DFT results

| crystal | system | functional | remark | result |
|---|---|---|---|---|
| an isolated pair of neutral N and In atoms | lowest electronic state found, head-on collision, by centre-of-mass energy | scalar-relativistic MP2 | not checked against measurements | distance of closest approach at 1 eV 1.605 angstrom; distance of closest approach at 3 eV 1.490 angstrom; distance of closest approach at 10 eV 1.317 angstrom; distance of closest approach at 30 eV 1.113 angstrom; distance of closest approach at 100 eV 0.863 angstrom; distance of closest approach at 300 eV 0.649 angstrom |
| isolated S⁰–Te⁰ atom pair | lowest electronic state found, head-on collision, vs. center-of-mass energy | scalar-relativistic ωB97M-V | not checked against measurements; the basis may hold a barely bound electron too tightly | distance of closest approach at 3000 eV 0.3898 angstrom |
| an isolated pair of neutral Ti and Pt atoms | lowest electronic state found, head-on collision, by centre-of-mass energy | scalar-relativistic CCSD(T) | not checked against measurements; lacks spin-orbit coupling, which matters here | distance of closest approach at 1 eV 1.640 angstrom; distance of closest approach at 3 eV 1.588 angstrom; distance of closest approach at 10 eV 1.469 angstrom; distance of closest approach at 30 eV 1.301 angstrom; distance of closest approach at 100 eV 1.069 angstrom |
| isolated P⁰–Sc⁰ atom pair | lowest electronic state found, head-on collision, vs. center-of-mass energy | scalar-relativistic CCSD(T) | not checked against measurements | distance of closest approach at 1 eV 1.736 angstrom; distance of closest approach at 3 eV 1.650 angstrom; distance of closest approach at 10 eV 1.451 angstrom; distance of closest approach at 100 eV 0.941 angstrom; distance of closest approach at 300 eV 0.689 angstrom; distance of closest approach at 1000 eV 0.444 angstrom |
| isolated Rb⁰–Pd⁰ atom pair | lowest electronic state found, head-on collision, vs. center-of-mass energy | scalar-relativistic MP2 | not checked against measurements | distance of closest approach at 1000 eV 0.665 angstrom; distance of closest approach at 3000 eV 0.4715 angstrom |
| isolated Cu⁰–Rb⁰ atom pair | lowest electronic state found, head-on collision, vs. center-of-mass energy | scalar-relativistic r2SCAN | not checked against measurements | distance of closest approach at 1 eV 1.925 angstrom; distance of closest approach at 3 eV 1.768 angstrom; distance of closest approach at 10 eV 1.530 angstrom; distance of closest approach at 30 eV 1.290 angstrom; distance of closest approach at 100 eV 1.024 angstrom; distance of closest approach at 300 eV 0.805 angstrom |
| an isolated pair of neutral Fe and As atoms | lowest electronic state found, head-on collision, by centre-of-mass energy | scalar-relativistic r2SCAN | not checked against measurements | distance of closest approach at 1 eV 1.696 angstrom; distance of closest approach at 3 eV 1.613 angstrom; distance of closest approach at 10 eV 1.448 angstrom; distance of closest approach at 30 eV 1.246 angstrom; distance of closest approach at 100 eV 1.000 angstrom; distance of closest approach at 300 eV 0.780 angstrom |
| an isolated pair of neutral V and Y atoms | lowest electronic state found, head-on collision, by centre-of-mass energy | scalar-relativistic Hartree-Fock | not checked against measurements | distance of closest approach at 3000 eV 0.3952 angstrom |
| an isolated pair of neutral Ne and Kr atoms | lowest electronic state found, head-on collision, by centre-of-mass energy | scalar-relativistic r2SCAN | this method missed its lab check on noble gases' repulsion below 80 eV | distance of closest approach at 1 eV 2.205 angstrom; distance of closest approach at 3 eV 1.912 angstrom; distance of closest approach at 10 eV 1.568 angstrom; distance of closest approach at 30 eV 1.218 angstrom; distance of closest approach at 100 eV 0.898 angstrom; distance of closest approach at 300 eV 0.676 angstrom |
| isolated Si⁰–Sb⁰ atom pair | lowest electronic state found, head-on collision, vs. center-of-mass energy | scalar-relativistic LDA | not checked against measurements | distance of closest approach at 1000 eV 0.552 angstrom |
| isolated C⁰–S⁰ atom pair | lowest electronic state found, head-on collision, vs. center-of-mass energy | scalar-relativistic ωB97M-V | not checked against measurements | distance of closest approach at 1 eV 1.150 angstrom; distance of closest approach at 3 eV 1.122 angstrom; distance of closest approach at 10 eV 1.047 angstrom; distance of closest approach at 30 eV 0.921 angstrom; distance of closest approach at 100 eV 0.712 angstrom; distance of closest approach at 300 eV 0.483 angstrom |
| an isolated pair of neutral Sr and Tl atoms | lowest electronic state found, head-on collision, by centre-of-mass energy | scalar-relativistic Hartree-Fock | not checked against measurements | distance of closest approach at 300 eV 0.983 angstrom; distance of closest approach at 1000 eV 0.730 angstrom; distance of closest approach at 3000 eV 0.529 angstrom |
| isolated Zn⁰–Sr⁰ atom pair | lowest electronic state found, head-on collision, vs. center-of-mass energy | scalar-relativistic Hartree-Fock | not checked against measurements | distance of closest approach at 1 eV 2.866 angstrom; distance of closest approach at 3 eV 2.283 angstrom; distance of closest approach at 10 eV 1.774 angstrom; distance of closest approach at 30 eV 1.389 angstrom; distance of closest approach at 100 eV 1.063 angstrom; distance of closest approach at 300 eV 0.818 angstrom |
| isolated Sn⁰–La⁰ atom pair | lowest electronic state found, head-on collision, vs. center-of-mass energy | scalar-relativistic CCSD(T) | not checked against measurements; less sure, as one determinant describes the pair poorly | distance of closest approach at 3 eV 2.109 angstrom; distance of closest approach at 10 eV 1.888 angstrom; distance of closest approach at 30 eV 1.623 angstrom |
| isolated Zn⁰–As⁰ atom pair | lowest electronic state found, head-on collision, vs. center-of-mass energy | scalar-relativistic r2SCAN | not checked against measurements | distance of closest approach at 1000 eV 0.575 angstrom; distance of closest approach at 3000 eV 0.4003 angstrom |
| isolated Fe⁰–In⁰ atom pair | lowest electronic state found, head-on collision, vs. center-of-mass energy | scalar-relativistic r2SCAN | not checked against measurements | distance of closest approach at 1 eV 1.954 angstrom; distance of closest approach at 3 eV 1.831 angstrom; distance of closest approach at 10 eV 1.613 angstrom; distance of closest approach at 30 eV 1.376 angstrom; distance of closest approach at 100 eV 1.096 angstrom; distance of closest approach at 300 eV 0.842 angstrom |
| an isolated pair of neutral Ca and Ag atoms | lowest electronic state found, head-on collision, by centre-of-mass energy | scalar-relativistic PBE0 | not checked against measurements | distance of closest approach at 1 eV 2.055 angstrom; distance of closest approach at 3 eV 1.879 angstrom; distance of closest approach at 10 eV 1.609 angstrom; distance of closest approach at 30 eV 1.342 angstrom; distance of closest approach at 100 eV 1.053 angstrom; distance of closest approach at 300 eV 0.815 angstrom |
| system of two uncharged Ag atoms in free space | lowest electronic state found, head-on collision, vs. center-of-mass energy | scalar-relativistic Hartree-Fock | not checked against measurements | distance of closest approach at 1000 eV 0.706 angstrom; distance of closest approach at 3000 eV 0.509 angstrom |
| an isolated pair of neutral Sc and Zn atoms | lowest electronic state found, head-on collision, by centre-of-mass energy | scalar-relativistic ωB97M-V | not checked against measurements | distance of closest approach at 1 eV 2.330 angstrom; distance of closest approach at 3 eV 1.937 angstrom; distance of closest approach at 10 eV 1.569 angstrom; distance of closest approach at 30 eV 1.262 angstrom; distance of closest approach at 100 eV 0.968 angstrom; distance of closest approach at 300 eV 0.725 angstrom |
| isolated Sr⁰–Sn⁰ atom pair | lowest electronic state found, head-on collision, vs. center-of-mass energy | scalar-relativistic r2SCAN | not checked against measurements | distance of closest approach at 1000 eV 0.692 angstrom; distance of closest approach at 3000 eV 0.4862 angstrom |
| isolated Ru⁰–Re⁰ atom pair | lowest electronic state found, head-on collision, vs. center-of-mass energy | scalar-relativistic CCSD(T) | not checked against measurements; lacks spin-orbit coupling, which matters here; less sure, as one determinant describes the pair poorly | distance of closest approach at 1 eV 1.699 angstrom; distance of closest approach at 3 eV 1.650 angstrom |
| an isolated pair of neutral P and Rb atoms | lowest electronic state found, head-on collision, by centre-of-mass energy | scalar-relativistic MP2 | not checked against measurements | distance of closest approach at 1 eV 2.266 angstrom; distance of closest approach at 3 eV 1.959 angstrom; distance of closest approach at 10 eV 1.620 angstrom; distance of closest approach at 30 eV 1.341 angstrom; distance of closest approach at 100 eV 1.044 angstrom; distance of closest approach at 300 eV 0.761 angstrom |
| isolated Ni⁰–Sb⁰ atom pair | lowest electronic state found, head-on collision, vs. center-of-mass energy | scalar-relativistic r2SCAN | not checked against measurements | distance of closest approach at 1000 eV 0.623 angstrom; distance of closest approach at 3000 eV 0.4497 angstrom |
| isolated Ar⁰–Cr⁰ atom pair | lowest electronic state found, head-on collision, vs. center-of-mass energy | scalar-relativistic ωB97M-V | not checked against measurements | distance of closest approach at 1000 eV 0.478 angstrom; distance of closest approach at 3000 eV 0.3177 angstrom |
| isolated N⁰–Tl⁰ atom pair | lowest electronic state found, head-on collision, vs. center-of-mass energy | scalar-relativistic MP2 | not checked against measurements; lacks spin-orbit coupling, which matters here | distance of closest approach at 1 eV 1.655 angstrom; distance of closest approach at 3 eV 1.525 angstrom; distance of closest approach at 10 eV 1.349 angstrom; distance of closest approach at 30 eV 1.152 angstrom; distance of closest approach at 100 eV 0.910 angstrom |
| isolated Si⁰–Pd⁰ atom pair | lowest electronic state found, head-on collision, vs. center-of-mass energy | scalar-relativistic MP2 | not checked against measurements | distance of closest approach at 3000 eV 0.3612 angstrom |
| an isolated pair of neutral S and La atoms | lowest electronic state found, head-on collision, by centre-of-mass energy | scalar-relativistic Hartree-Fock | not checked against measurements | distance of closest approach at 1000 eV 0.584 angstrom; distance of closest approach at 3000 eV 0.3952 angstrom |
| isolated Be⁰–Nb⁰ atom pair | lowest electronic state found, head-on collision, vs. center-of-mass energy | scalar-relativistic LDA | not checked against measurements | distance of closest approach at 1000 eV 0.3505 angstrom; distance of closest approach at 3000 eV 0.2083 angstrom |
| isolated Si⁰–Hg⁰ atom pair | lowest electronic state found, head-on collision, vs. center-of-mass energy | scalar-relativistic PBE0 | not checked against measurements | distance of closest approach at 1000 eV 0.582 angstrom; distance of closest approach at 3000 eV 0.4066 angstrom |
| isolated He⁰–Pd⁰ atom pair | lowest electronic state found, head-on collision, vs. center-of-mass energy | scalar-relativistic ωB97M-V | not checked against measurements | distance of closest approach at 1 eV 1.506 angstrom; distance of closest approach at 3 eV 1.306 angstrom; distance of closest approach at 10 eV 1.075 angstrom; distance of closest approach at 30 eV 0.856 angstrom; distance of closest approach at 100 eV 0.622 angstrom; distance of closest approach at 300 eV 0.4408 angstrom |
| an isolated pair of neutral Ge and Zr atoms | lowest electronic state found, head-on collision, by centre-of-mass energy | scalar-relativistic CCSD(T) | not checked against measurements; less sure, as one determinant describes the pair poorly | distance of closest approach at 30 eV 1.378 angstrom |
| isolated Si⁰–Y⁰ atom pair | lowest electronic state found, head-on collision, vs. center-of-mass energy | scalar-relativistic CCSD(T) | not checked against measurements | distance of closest approach at 1 eV 1.907 angstrom; distance of closest approach at 30 eV 1.317 angstrom; distance of closest approach at 100 eV 1.032 angstrom; distance of closest approach at 300 eV 0.753 angstrom; distance of closest approach at 1000 eV 0.516 angstrom; distance of closest approach at 3000 eV 0.3406 angstrom |